At the EV93 level, the (110) surface of TiNb2CN2 (space group I4/mmm) (6.5 Å film) shows a density of states within about 0.2 eV of the Fermi level of 0.478 states/eV per atom.

According to HSE06, monoclinic Au₂Cu₈Si (space group C2/m) has a density of states within about 0.4 eV of the Fermi level of 0.237 states/eV per atom.